Simulation summary

With B2GP-PLYP-D3(BJ)//ωB97X-D3(BJ), we obtain for dissociative electron ionisation of an isolated Cr(CO)3 molecule into Cr(CO)2⁺, neutral CO and 2 outgoing electrons (remark: not checked against measurements; a ground state's spin is unsure) a 0 K thermochemical limit for the reaction of 6.53 eV. Calculations on the gas-phase dissociative ionization e⁻ + COBr → CO⁺ + Br + 2 e⁻ with B2GP-PLYP-D3(BJ)//ωB97X-D3(BJ) (remark: not checked against measurements) yield a 0 K thermochemical limit for the reaction of 13.94 eV. Calculations on the formation of the B(PH3)⁺/Cl⁻ ion pair in electron collisions with free BCl(PH3) molecules with B2GP-PLYP-D3(BJ)//ωB97X-D3(BJ) (remark: not checked against measurements; a ground state's spin is unsure; the neutral has a lower form) yield a 0 K thermochemical limit for the reaction of 8.05 eV. Calculations on the gas-phase dissociative ionization e⁻ + Nb(NtBu)F3 → Nb(NtBu)F2⁺ + F + 2 e⁻ with r2SCAN-D4//ωB97X-D3(BJ) (remark: not checked against measurements) yield a 0 K thermochemical limit for the reaction of 13.78 eV. Calculations on the gas-phase dissociative electron attachment e⁻ + FeCp(SiH3)(CO) → FeCp(CO)⁻ + SiH3 with B2GP-PLYP-D3(BJ)//ωB97X-D3(BJ) (remark: not checked against measurements; spin-contaminated) yield a 0 K thermochemical limit for the reaction of 1.70 eV. Calculations on the gas-phase dissociative electron attachment e⁻ + NiPr → iPr⁻ + N (parent molecule: isopropylnitrene) with r2SCAN-D4//ωB97X-D3(BJ) (remark: not checked against measurements) yield a 0 K thermochemical limit for the reaction of 3.43 eV. Calculations on the gas-phase dissociative electron attachment e⁻ + TiF2(OH)2 → TiF2(OH) + OH⁻ with B2GP-PLYP-D3(BJ)//ωB97X-D3(BJ) (remark: not checked against measurements) yield a 0 K thermochemical limit for the reaction of 2.82 eV. Calculations on the gas-phase ion-pair formation e⁻ + InH2Et → InHEt⁺ + H⁻ + e⁻ with ωB97M-V//ωB97X-D3(BJ) (remark: not checked against measurements) yield a 0 K thermochemical limit for the reaction of 8.40 eV. Calculations on the gas-phase dissociative ionization e⁻ + cyclohexene → C6H9⁺ (SMILES [CH]1C=CCCC1) + H + 2 e⁻ with ωB97M-V//ωB97X-D3(BJ) yield a 0 K thermochemical limit for the reaction of 10.42 eV. With ωB97M-V//ωB97X-D3(BJ), we obtain for dissociative electron ionization of gaseous Sn(O2CH) to rearranged O2CH⁺ + Sn + 2e⁻ (remark: not checked against measurements; an atom's spin-orbit lowering may be too small) a 0 K thermochemical limit for the reaction of 11.59 eV. With PBE0-D3(BJ)//ωB97X-D3(BJ), we obtain for the gas-phase dissociative ionization e⁻ + Hf(NMe2)3(OH) → Hf(NMe2)3⁺ + OH + 2 e⁻ (remark: not checked against measurements) a 0 K thermochemical limit for the reaction of 10.84 eV. With B2GP-PLYP-D3(BJ)//ωB97X-D3(BJ), we obtain for the gas-phase dissociative ionization e⁻ + Ga(NEtMe)2 → Ga(NEtMe)⁺ + NEtMe + 2 e⁻ (remark: not checked against measurements) a 0 K thermochemical limit for the reaction of 8.41 eV. With ωB97M-V//ωB97X-D3(BJ), we obtain for the gas-phase dissociative ionization e⁻ + BH(NHMe)2 → B(NHMe)2⁺ + H + 2 e⁻ (remark: not checked against measurements) a 0 K thermochemical limit for the reaction of 9.87 eV. With ωB97M-V//ωB97X-D3(BJ), we obtain for the gas-phase dissociative electron attachment e⁻ + SiMe(OMe) → SiMe + OCH3⁻ (remark: not checked against measurements) a 0 K thermochemical limit for the reaction of 3.28 eV. With CCSD(T)//ωB97X-D3(BJ), we obtain for the gas-phase ion-pair formation e⁻ + ZrMeCl3 → ZrMeCl2⁺ + Cl⁻ + e⁻ (remark: not checked against measurements) a 0 K thermochemical limit for the reaction of 8.94 eV. With r2SCAN-D4//ωB97X-D3(BJ), we obtain for the gas-phase dissociative ionization e⁻ + AuMe(PF3) → Au(PF3) + CH3⁺ + 2 e⁻ (remark: not checked against measurements) a 0 K thermochemical limit for the reaction of 13.31 eV. With CCSD(T)//ωB97X-D3(BJ), we obtain for the gas-phase dissociative ionization e⁻ + BMe2Br → BMeBr + CH3⁺ + 2 e⁻ (remark: not checked against measurements) a 0 K thermochemical limit for the reaction of 14.24 eV. With CCSD(T)//ωB97X-D3(BJ), we obtain for the ScCl2(C2H4) + Cl⁻ channel of DEA to gaseous ScCl3(C2H4) (remark: not checked against measurements) a 0 K thermochemical limit for the reaction of 1.17 eV. Calculations on the gas-phase dissociative electron attachment e⁻ + IrMeF → IrMe⁻ + F with B2GP-PLYP-D3(BJ)//ωB97X-D3(BJ) (remark: not checked against measurements; a ground state's spin is unsure; spin-contaminated) yield a 0 K thermochemical limit for the reaction of 2.96 eV. With ωB97M-V//ωB97X-D3(BJ), we obtain for the gas-phase ion-pair formation e⁻ + SiMe2(OSiH3) → SiMe(OSiH3)⁺ + CH3⁻ + e⁻ (remark: not checked against measurements) a 0 K thermochemical limit for the reaction of 10.05 eV. Calculations on the gas-phase ion-pair formation e⁻ + GeCl4(NHMe2) → GeCl3(NHMe2)⁺ + Cl⁻ + e⁻ with ωB97M-V//ωB97X-D3(BJ) (remark: not checked against measurements) yield a 0 K thermochemical limit for the reaction of 5.79 eV. With ωB97M-V//ωB97X-D3(BJ), we obtain for the gas-phase dissociative electron attachment e⁻ + SiCp → Si⁻ + Cp (remark: not checked against measurements) a 0 K thermochemical limit for the reaction of 1.80 eV. Calculations on the gas-phase dissociative electron attachment e⁻ + SeH(NHMe) → Se(NHMe)⁻ + H with B2GP-PLYP-D3(BJ)//ωB97X-D3(BJ) (remark: not checked against measurements) yield a 0 K thermochemical limit for the reaction of 1.35 eV. Calculations on the gas-phase dissociative ionization e⁻ + NHEt → C2H5 + NH⁺ + 2 e⁻ (parent molecule: ethylaminyl radical) with B2GP-PLYP-D3(BJ)//ωB97X-D3(BJ) (remark: not checked against measurements; a ground state's spin is unsure) yield a 0 K thermochemical limit for the reaction of 16.77 eV.